First-principles data

Q: What does DFT (r2SCAN) give for PtNa2S3 in C2/m?
A: The effective hole mass along a direction 14° from the a axis is 4.1 m_0, the m_h* (14° from c*) is 5.2 m_0 and the b-axis hole effective mass is 5.3 m_0.

Q: What does DFT (r2SCAN) give for V3LaO9 in C2221?
A: The per-atom electron population of the occupied La(5d) states is 1.0, the La 5d-band center vs. VBM (occupied states) is -2.73 eV, the per-atom electron population of the occupied La(4f) states is 0.2, the La 4f-band center vs. VBM (occupied states) is -1.85 eV, the per-atom electron population of the occupied V(3d) states is 2.9 and the V 3d-band center vs. VBM (occupied states) is -3.26 eV.

Task: estimate the r2SCAN shifted to the HSE06 gap result for Y2WO12Se3 in P-1.
Answer: direct optical absorption onset E_onset at 1 μm⁻¹ 4.82 eV, calculated absorption onset energy minus bandgap 0.06 eV, direct optical absorption onset E_onset at 10 μm⁻¹ 5.02 eV, α_dir(589 nm) 0.00 per μm and theoretical maximum power conversion efficiency of a 0.5 μm thick solar cell from direct absorption 0.0 %

Q: What does DFT (r2SCAN) give for PuO3 in Pm-3m?
A: The plutonium site moment is 2.26 μ_B and the oxygen site moment is -0.24 μ_B.

Task: estimate the DFT (r2SCAN) result for Pu3CoRb2O12 in R-3m.
Answer: density-of-states mass of conduction electrons 1.5 m_0, 300 K effective density of conduction-band states N_C 4.6e+19 cm⁻³, gap to the next-higher conduction band in the same spin channel 0.39 eV, separation between the spin-up and spin-down conduction band minima 0.44 eV, m_h* 14 m_0 and m_h* (DOS) 12 m_0

Q: What does r2SCAN+rVV10 give for C16H18N2 in P-1?
A: The hull distance is 156 meV per atom, the cohesive energy E_c is 4.89 eV/atom and the mass density is 1.30 g/cc.

Task: estimate the GW (G0W0@r2SCAN) result for Zn3Se2S in Cc.
Answer: calculated direct band gap 2.94 eV, quasiparticle renormalization factor Z at the VBM 0.79, spectral weight of the quasiparticle peak at the CBM 0.81, calculated band gap in the presence of spin-orbit coupling 2.86 eV and calculated E_g^dir (with SOC) 2.86 eV

Q: What does r2SCAN+rVV10 give for CaAl2Cl8 in I41/acd?
A: The Al NQCC (absolute value) is 3.80 MHz and the highest nuclear quadrupole resonance frequency of aluminum is 1.09 MHz.

Task: estimate the r2SCAN+rVV10 result for NdTlBr4 in C2/c.
Answer: electron effective mass at 4° from the c axis 1.3 m_0, b-axis electron effective mass 7.8 m_0 and electron eff. mass (4° off the (100) normal) 20 m_0

Task: estimate the DFT (r2SCAN) result for Zn11CuZr in C2/m.
Answer: ρλ along the worst axis 27.4 ×10⁻¹⁶ Ω m²

Task: estimate the DFT (r2SCAN) result for Bi2Pd8S in Immm.
Answer: plasma energy 3.34 eV, rms band velocity at the Fermi level 3.91 ×10⁵ m/s, ρλ 19.2 ×10⁻¹⁶ Ω m², lowest Drude plasma frequency 2.42 eV, max. plasma freq. 4.22 eV and figure of merit ρλ along the optimal transport axis 13.4 ×10⁻¹⁶ Ω m²

Q: What does DFT (r2SCAN) give for Sn2V in P6222?
A: The DOS at the Fermi level is 0.73 per eV per atom.